Calculated properties

When the (331) surface plane of HfTaTc2 [Fm-3m, no. 225] is calculated with r2SCAN, the surface energy per unit area is 3.05 J m-2.

When Nb3Se8Br4 [C2/m, no. 12] is calculated with r2SCAN+rVV10, the heat of formation is -0.79 eV per atom.

When the (111) surface plane of Zr2Ge [I4/mcm, no. 140] is calculated with r2SCAN, the work function Φ is 3.73 eV.

When PbIn16Se7S16 [C2, no. 5] is calculated with HSE06, the calculated E_g^SOC is 1.78 eV, the ρ_calc is 4.09 g cm⁻³ and the energy relative to competing phases is 54 meV/atom.

When Ni19FeO20 [C2/c, no. 15] is calculated with r2SCAN+U, the ρ_calc is 6.73 g cm⁻³ and the energy relative to competing phases is 9 meV/atom.

When Na7EuBe8GeO4(AsO4)7 [C2] is calculated with HSE06, the calculated band gap is 2.18 eV.

When HoErOs4 [P6_3mc, no. 186] is calculated with r2SCAN+rVV10, the heat of formation is -0.39 eV per atom.

We ran r2SCAN+rVV10 on MgZn3TeS3 [Cm, no. 8] and found that its heat of formation is -0.97 eV per atom.